1. YPO<sub>4</sub>(001) surface in P2<sub>1</sub>/c, terminated by O over 2 O, from the bulk band edges: r2SCAN electron affinity 1.81 eV